Simulation summary

According to DFT-r2SCAN, hexagonal Na2Cu2SeS [P-6m2] has a formation energy of -0.75 eV per atom.

At the DFT-r2SCAN level, trigonal HfSn2O6 [P-31m] shows a calculated band gap of 3.70 eV.

At the DFT-r2SCAN level, Na7Li [Fm-3m] shows a net magnetic moment μ of 0.00 μ_B/atom.

At the DFT-r2SCAN level, orthorhombic LiGd2AsS2 [Immm] shows a calculated Eg^dir of 1.40 eV.